DFT results

potassium silver manganese iodide (KAgMnI4) in I-4 | r2SCAN+U+rVV10 | magnitude of the Mn spin magnetic moment with spin-orbit coupling 4.56 μ_B
Rb2BaU2O7 in I4/mmm | r2SCAN+U | magnitude of the U spin magnetic moment with spin-orbit coupling 0.80 μ_B
FrF2 in I4/mmm | r²SCAN | magnitude of the F spin magnetic moment with spin-orbit coupling 0.47 μ_B
lanthanum yttrium antimonide (LaY2Sb2) in P4/mbm | r2SCAN+rVV10 | magnitude of the Y spin magnetic moment with spin-orbit coupling 0.19 μ_B
Rb4PaU3Te8 in R-3m | r2SCAN+rVV10 | magnitude of the Pa spin magnetic moment with spin-orbit coupling 1.31 μ_B | magnitude of the U spin magnetic moment with spin-orbit coupling 2.65 μ_B | total spin mag. moment incl. SO coupling 10.59 μB per formula unit
intermetallic Ni5Pt6Sn in Immm | r²SCAN | magnitude of the Pt spin magnetic moment with spin-orbit coupling 0.27 μ_B | total spin mag. moment incl. SO coupling 5.73 μB per formula unit
potassium platinum arsenide (K4PtAs2) in R-3m | r2SCAN+rVV10 | magnitude of the Pt spin magnetic moment with spin-orbit coupling 0.47 μ_B | magnitude of the As spin magnetic moment with spin-orbit coupling 0.18 μ_B
rubidium potassium osmium oxide (Rb2K3OsO6) in C2/m | r²SCAN | magnitude of the Os spin magnetic moment with spin-orbit coupling 0.35 μ_B
intermetallic Hf6CoCu in I4/mmm | r²SCAN | magnitude of the Co spin magnetic moment with spin-orbit coupling 1.50 μ_B
intermetallic Hf2Ti3Fe2 in C2/m | r²SCAN | magnitude of the Fe spin magnetic moment with spin-orbit coupling 1.15 μ_B
Fe4RhPt in Cmmm | r²SCAN | magnitude of the Fe spin magnetic moment with spin-orbit coupling 3.11 μ_B | magnitude of the Rh spin magnetic moment with spin-orbit coupling 1.04 μ_B | magnitude of the Pt spin magnetic moment with spin-orbit coupling 0.56 μ_B | total spin mag. moment incl. SO coupling 13.61 μB per formula unit
LaCmV2O8 in I-4m2 | r²SCAN | magnitude of the Cm spin magnetic moment with spin-orbit coupling 6.30 μ_B | total spin mag. moment incl. SO coupling 6.83 μB per formula unit